Simulation summary

Crystal & Space group & Case & Theory & Theoretical energy gap [eV] \\
\hline
CuPbK2Cl6 & No. 225 & at 1 GPa & DFT-PBEsol & 0.0 \\